Calculated properties

TiO2-II (Pbcn, No. 60), (010) facet, thickness t = 11.0 Å by SCAN => conduction band minimum below the vacuum level 4.50 eV [lab value: TiO2 (rutile, P42/mnm): electron affinity 4 eV (single crystal, vacuum-reduced n-type, derived using Au work function 4.9 eV, Au Schottky barrier height)]
B4N3P (Cm, No. 8), (010) facet, thickness t = 6.8 Å by DFT-PBE => conduction band minimum below the vacuum level 3.53 eV
Janus SnSSe (P3m1, No. 156), two-dimensional crystal, 2-layer by r²SCAN+D3(BJ) (remark: doubtful) => conduction band minimum below the vacuum level 5.10 eV
ordered Hf0.5Ti0.5S2 (P2/m, No. 10), two-dimensional crystal, layer count 1 by DFT (r2SCAN) => conduction band minimum below the vacuum level 5.68 eV
monoclinic HfO2 (P2_1/c, No. 14), (010) facet, thickness t = 7.7 Å by DFT-PBEsol => conduction band minimum below the vacuum level 1.76 eV [lab value: HfO2 (phase not stated): electron affinity 2.7 eV]
Bi2BrI5 (Cm), sheet, 2 layers by PBE+D3(BJ) (remark: doubtful) => conduction band minimum below the vacuum level 4.14 eV
3R-MoS2 (R3m), sheet, 5 layers by PBE+D3(BJ) (remark: doubtful) => conduction band minimum below the vacuum level 4.49 eV [lab value: MoS2 (P63/mmc): electron affinity 4 eV]
BiSbSe3 (R3m, No. 160), two-dimensional crystal, layer count 1 by r²SCAN+rVV10 (remark: doubtful) => conduction band minimum below the vacuum level 4.98 eV